r2SCAN gives monoclinic N6 Na3 Nb2 Pa1 (space group C2/m) an atomic volume of 13 Å^3/atom.

r2SCAN gives orthorhombic Ce1 Ir1 Sb1 (space group Pnma) an atomic volume of 22 Å^3/atom.

r2SCAN shifted to the HSE06 gap gives orthorhombic F3 H2 Na1 (space group Pnma) a direct absorption onset at α = 1 μm⁻¹ of 9.95 eV, a calculated absorption onset relative to the band gap of 0.30 eV, a direct absorption onset at α = 10 μm⁻¹ of 10.35 eV, a direct absorption coefficient at 589 nm of 0.00 per μm and a maximum theoretical PV efficiency for a 0.5-micrometer-thick absorber (direct absorption only) of 0.0 %.

r2SCAN predicts that tetragonal Ga2 Mn3 Zn1 (space group P4/mmm) has an absolute value of eQV_zz/h at the gallium nucleus of 12.1 MHz and a maximum gallium nuclear quadrupole resonance (NQR) frequency of 6.07 MHz.

r2SCAN+rVV10 gives monoclinic Cl12 Cu5 Sb1 (space group C2/m) a splitting between the top valence band and the next same-spin band of 0.65 eV.

r2SCAN+rVV10 predicts that La4PTe3 (space group R-3m) has an electronic density of states at the Fermi level N(EF) of 0.50 per eV per atom.

r2SCAN gives orthorhombic Al1 O6 Sc3 (space group Cmc2_1) a CBM effective mass of 3.40 m₀.

r2SCAN+rVV10 gives Ba2InZrSe5 (space group Cmc21) a maximum local spin magnetic moment μ_spin within a sphere of 0.36 μ_B and a stabilization energy of the best altermagnetic state over the best competing magnetic state of -18 meV per magnetic atom.

r2SCAN+rVV10 gives monoclinic As1 Ba2 Ga1 Ge1 (space group P2_1/m) a mean atoms-in-molecules (AIM) charge on Ba of 1.29 e, a mean atoms-in-molecules (AIM) charge on Ga of 0.02 e, a mean atoms-in-molecules (AIM) charge on Ge of -1.16 e and a mean atoms-in-molecules (AIM) charge on As of -1.44 e.

r2SCAN gives europium-151 Mössbauer spectra of orthorhombic Al5 Cu5 Eu2 (space group Pmmm) a mean IS (vs. EuF3) of -6.5 mm/s.

r2SCAN predicts that rhombohedral SiO2 (silicon dioxide) (space group R-3) has a mean atoms-in-molecules (AIM) charge on Si of 3.37 e and a mean atoms-in-molecules (AIM) charge on O of -1.68 e.

r2SCAN gives monoclinic Cr1 Hf2 S4 (space group C2/m) an electronic density of states at the Fermi level N(EF) of 0.30 per eV per atom.